DFT results

Formula & Space group & Theory & Result \\
\hline
K$_{2}$OsONI$_{5}$ & Pnma & r2SCAN+rVV10 & change of the mean refractive index with pressure 77.55 10⁻³ per GPa; largest stress-optic coefficient 45.8 per TPa; largest acousto-optic figure of merit for longitudinal sound 243.56 10⁻¹⁵ s³/kg; largest Brillouin figure n⁷p²/ρv 1245.8 10⁻⁹ m² s/kg \\
chalcopyrite MgSiP$_{2}$ & I-42d & r2SCAN+rVV10 & change of the mean refractive index with pressure -0.26 10⁻³ per GPa; largest stress-optic coefficient 29.9 per TPa; largest acousto-optic figure of merit for longitudinal sound 2.58 10⁻¹⁵ s³/kg; largest Brillouin figure n⁷p²/ρv 111.7 10⁻⁹ m² s/kg \\
Na$_{3}$AuS$_{2}$ & R-3c & r2SCAN+rVV10 & change of the mean refractive index with pressure 14.15 10⁻³ per GPa; largest stress-optic coefficient 17.4 per TPa; largest acousto-optic figure of merit for longitudinal sound 8.13 10⁻¹⁵ s³/kg; largest Brillouin figure n⁷p²/ρv 590.3 10⁻⁹ m² s/kg \\
BeHI & Pna21 & r2SCAN+rVV10 & change of the mean refractive index with pressure 44.67 10⁻³ per GPa; largest stress-optic coefficient 14.43 per TPa; largest acousto-optic figure of merit for longitudinal sound 59.62 10⁻¹⁵ s³/kg; largest Brillouin figure n⁷p²/ρv 871 10⁻⁹ m² s/kg \\
Cs2TeSe4 & Cmcm & r2SCAN+rVV10 & change of the mean refractive index with pressure 79.44 10⁻³ per GPa; largest stress-optic coefficient 261.03 per TPa; largest acousto-optic figure of merit for longitudinal sound 1320.58 10⁻¹⁵ s³/kg; largest Brillouin figure n⁷p²/ρv 10223 10⁻⁹ m² s/kg \\
TlSe-type KInS$_{2}$ & - & r2SCAN+rVV10 & change of the mean refractive index with pressure 26.55 10⁻³ per GPa; largest stress-optic coefficient 22 per TPa; largest acousto-optic figure of merit for longitudinal sound 29.1 10⁻¹⁵ s³/kg; largest Brillouin figure n⁷p²/ρv 662.5 10⁻⁹ m² s/kg \\
chalcopyrite LiGaTe2 & I-42d & r2SCAN+rVV10 & change of the mean refractive index with pressure 12.42 10⁻³ per GPa; largest stress-optic coefficient 47 per TPa; largest acousto-optic figure of merit for longitudinal sound 11.6 10⁻¹⁵ s³/kg; largest Brillouin figure n⁷p²/ρv 280.8 10⁻⁹ m² s/kg \\
Ba2AsCl & R-3m & r2SCAN+rVV10 & change of the mean refractive index with pressure 41.43 10⁻³ per GPa; largest stress-optic coefficient 35.11 per TPa; largest acousto-optic figure of merit for longitudinal sound 143.7 10⁻¹⁵ s³/kg; largest Brillouin figure n⁷p²/ρv 1503.9 10⁻⁹ m² s/kg \\
AgPO$_{3}$ & P2$_{1}$/c & r2SCAN+rVV10 & change of the mean refractive index with pressure 13.71 10⁻³ per GPa; largest stress-optic coefficient 9.2 per TPa; largest acousto-optic figure of merit for longitudinal sound 10.39 10⁻¹⁵ s³/kg; largest Brillouin figure n⁷p²/ρv 198 10⁻⁹ m² s/kg \\
Cs$_{2}$SrH$_{4}$ & I4/mmm & r2SCAN+rVV10 & change of the mean refractive index with pressure 27.36 10⁻³ per GPa; largest stress-optic coefficient 9.34 per TPa; largest acousto-optic figure of merit for longitudinal sound 14.83 10⁻¹⁵ s³/kg; largest Brillouin figure n⁷p²/ρv 222 10⁻⁹ m² s/kg \\
RbIBr$_{2}$ & R-3m & r2SCAN+rVV10 & change of the mean refractive index with pressure 57.47 10⁻³ per GPa; largest stress-optic coefficient 37.41 per TPa; largest acousto-optic figure of merit for longitudinal sound 140.48 10⁻¹⁵ s³/kg; largest Brillouin figure n⁷p²/ρv 1441 10⁻⁹ m² s/kg \\
NaHSe & Pmn21 & DFT-PBEsol & change of the mean refractive index with pressure 36.54 10⁻³ per GPa; largest stress-optic coefficient 74.88 per TPa; largest acousto-optic figure of merit for longitudinal sound 236.74 10⁻¹⁵ s³/kg \\
SrHI & P4/nmm & r2SCAN+rVV10 & change of the mean refractive index with pressure 61.82 10⁻³ per GPa; largest stress-optic coefficient 46.22 per TPa; largest acousto-optic figure of merit for longitudinal sound 207.46 10⁻¹⁵ s³/kg; largest Brillouin figure n⁷p²/ρv 632 10⁻⁹ m² s/kg \\